With rev-vdW-DF2, we obtain for monoclinic ordered GeSe0.75Te0.25 (space group Pm) (uniaxial strain ∥ [010]: -0.8%) a volume of 24.7 Å³/atom.